Calculated properties

According to r²SCAN+rVV10, DyBiBr6 (space group C2) (remark: 4f moments left out) has a magnetic moment of 0.00 μB/atom.

According to r²SCAN+rVV10, the (011) surface of AsSe2S (space group P1) has a semilocal electron affinity of 4.84 eV and a semilocal ionisation energy of 5.23 eV.

According to hybrid DFT (HSE06), bismuth zinc oxyborate (space group Pba2) has a calculated least direct gap of 3.96 eV.

According to DFT (r2SCAN), a (110)-oriented Ba<sub>4</sub>Cu<sub>2</sub>O<sub>7</sub> surface (space group Cmmm) has an ionization potential of 2.58 eV.

According to DFT (r2SCAN), cadmium orthosilicate (space group Fddd) has an electronic permittivity of 3.67, a lowest optical vibration at Γ of 72 cm⁻¹ and a highest vibration at Γ, with the longitudinal shift of 970 cm⁻¹.

According to r²SCAN+rVV10, YMnAl (space group Imma) has a formation energy of -0.38 eV/atom.

According to DFT (r2SCAN), Ni<sub>5</sub>Sc (space group F-43m) has a density of 7.70 g/cm³, an energy above competing phases of 41 meV/atom, a cohesive energy of 4.76 eV/atom and a states at Fermi level of 1.07 per eV per atom.

According to HSE06+D3, Ag<sub>2</sub>GeHgSe<sub>4</sub> (space group I-42m) has a formation energy of -0.24 eV/atom.

At the r²SCAN+rVV10 level, Co<sub>2</sub>PtTe<sub>6</sub> (space group P-31m) shows a magnetic moment of 0.00 μB/atom.

According to r²SCANh, Ga<sub>3</sub>Ir (space group P4<sub>2</sub>/n) has a magnetic moment of 0.00 μB/atom.

At the r²SCAN+rVV10 level, Ge<sub>3</sub>Y<sub>5</sub> (space group P6<sub>3</sub>/mcm) shows a density of 5.52 g/cm³, an energy above competing phases of -45 meV/atom, a cohesive energy of 5.19 eV/atom and a states at Fermi level of 0.49 per eV per atom. Experimentally, it has a density of 5.4 g/cm³ (hexagonal).

At the DFT (r2SCAN) level, a Li<sub>i</sub> center in magnesium tin nitride (space group Pna2<sub>1</sub>) (remark: may include the filling of a band) shows a binding energy of one added Li atom of -0.81 eV and a voltage for one added Li atom of -0.81 V.